DFT results

Task: estimate the HSE result for the (10-10) Ga3PdRh2Sc3 surface (space group #189) (6.2 Å thick film) (remark: doubtful: it includes the strain energy of another functional's geometry).
Answer: E_surf 1.7 J m-2

Task: estimate the HLE16 result for the (001) ZrGe3 surface (space group #63) (7.6 Å thick film).
Answer: theoretical band gap Eg 0.0 eV

Q: What does MS1 give for the v_Ta (q = 0) defect (next to 1 Ti and 7 W) in W5Ta6Ti (space group #71) (24-site supercell, all Δμ = 0 relative to the elemental phases) (remark: doubtful: it includes the strain energy of another functional's geometry)?
A: The formation energy E_f is 4.9 eV.

Q: What does GGA-PBEsol give for the (10-10) In3FeSc3Ge2 surface (space group #189) (18.3 Å thick film)?
A: The E_surf is 1.2 J m-2.

Q: What does r²SCAN give for the (110) surface of ZrTa2NbN4 (space group P4mm) (11.0 Å film)?
A: The vacuum work function is 2.6 eV.

Q: What does r²SCAN+SOC give for the (001) Pd8Pt2Rh surface (space group #12) (17.7 Å thick film)?
A: The vacuum work function is 4.9 eV.

Task: estimate the GGA-PBEsol result for the Sr_La (q = 0) defect in LaSrPSe (space group #160) (28 atoms per supercell) (remark: doubtful).
Answer: net spin magnetic moment per cell 0.189 μB and largest on-site spin moment 0.013 μB

Task: estimate the GGA-PBEsol result for the (110) surface of IrRhAl2 (space group Fm-3m) (6.3 Å film) (remark: doubtful).
Answer: density of states within about 0.2 eV of the Fermi energy 0.469 states/eV per atom